First-principles data

Within mBJ, SrCuH₃ (Cmc2₁) (under 5 GPa) is found to have a theoretical electronic band gap of 2.1 eV.
Within HSEsol, CuInSn (P2₁/m) is found to have a theoretical electronic band gap of 0.0 eV.
RhGaS (Pmn21) (+2% uniaxial strain along [010], other dimensions held) was studied in LAK, where its theoretical electronic band gap equals 0.6 eV.
zinc molybdate (ZnMoO₄) (P2₁/c) (under biaxial strain of -1.5% in the (001) plane, other dimensions fixed) was studied in HISS, where its theoretical electronic band gap equals 6.5 eV. In experiments on unstrained ZnMoO4 (wolframite, P2/c), the band gap is 3.22 eV.
Hf₂SnGeO₈ (Cmmm) was studied in DSH, where its theoretical electronic band gap equals 4.8 eV.
BeZn2STe2 (P63mc) (-3% biaxial strain in the (11-20) plane) was studied in PBEsol+D3(BJ), where its theoretical electronic band gap equals 0.4 eV.
SrMgAuSiGe (C2221) was studied in BLYP, where its theoretical electronic band gap equals 0.0 eV.
V₄I₃Br₅ (Cm) was studied in r2SCAN+rVV10 (remark: not the ground state), where its theoretical electronic band gap equals 2.0 eV.